r2SCAN meta-GGA gives Ba2Mg15Al2 in R-3m a volume of 26 Å^3/atom.

r²SCAN+rVV10 gives BaLa4S5 in C2/m a wavelength at the reflectance minimum of 560 nm and a reflectance at the local minimum of the reflection spectrum of 15 %.

r2SCAN meta-GGA gives spinel CuRh2S4 in Fd-3m a DOS at E_F of 0.75 per eV per atom.

r2SCAN meta-GGA predicts that Ag2Al in Pnma has a volume of 16 Å^3/atom.

r²SCAN+rVV10 predicts that C32H24N2O8Rh2 in C2/m has a nearest-neighbour H–C distance of 1.08 Å, a nearest-neighbour C–O distance of 1.27 Å, a nearest-neighbour N–C distance of 1.34 Å, a C–C nearest-neighbor distance of 1.38 Å and a nearest-neighbour Rh–O distance of 2.03 Å.

r2SCAN meta-GGA predicts that Na4PbCl6 in Cmcm has an electron band mass of 1.90 m_e.

r2SCAN meta-GGA gives CaAgSn2S4 in P2/m an elastic modulus c44 of 36.2 GPa, an elastic modulus c55 of 31.5 GPa, an elastic modulus c66 of 26.7 GPa, an elastic modulus c15 of -7.1 GPa, an elastic modulus c25 of 9.1 GPa and an elastic modulus c35 of -0.6 GPa.

r2SCAN meta-GGA predicts that NiSi3P3 in P2_1 has a heat of formation of -0.2 eV/atom.

r2SCAN meta-GGA gives Sc2MgInC in P4/mmm a volume of 18 Å^3/atom.

r²SCAN+U gives LiPbMnCl6 in P-31c a mean Bader basin volume V_Bader of Li of 3.6 Å^3, a mean Bader basin volume V_Bader of Pb of 23.6 Å^3, a mean Bader basin volume V_Bader of Mn of 9.9 Å^3 and a mean Bader basin volume V_Bader of Cl of 30.2 Å^3.

r2SCAN meta-GGA predicts that Co3GaAl2 in P4/mmm (remark: metallic, and in good metals electrons carry most of the heat) has a B/G ratio of 1.42, a speed of sound (longitudinal) of 6.87 km/s, a transverse sound velocity of 4.13 km/s, a v_m of 4.57 km/s, a Debye temperature of 603 K and a minimum lattice thermal conductivity of 1.7 W m-1 K-1.

r2SCAN meta-GGA gives BiRuO4 in Pc a heat of formation of -1.1 eV/atom.

r2SCAN meta-GGA gives Y4Mg5Co2 in P2/m an elastic modulus c46 of -5.2 GPa.

r2SCAN meta-GGA predicts that Y2Pt4AlSi3 in P-4m2 has a volume of 17 Å^3/atom.

r2SCAN meta-GGA gives Ni2CuZn9 in P-1 a Cu quadrupolar coupling constant C_Q (absolute value) of 8.88 MHz and a highest Cu NQR frequency of 4.51 MHz.

r2SCAN meta-GGA predicts that Mg2Pt5ZnB2 in P4/mbm has a volume of 14 Å^3/atom.